cubic Ba2 O6 Ti1 Zr1 (Fm-3m), O-site Cl (ClO), 1 in 24
functional: r²SCAN+D3(BJ)
substitution energy: 4.02 eV

CsLiTeO4 (I-4), Mo substituting for Te, 1 in 4
functional: DFT-PBE
remark: doubtful
substitution energy: -5.33 eV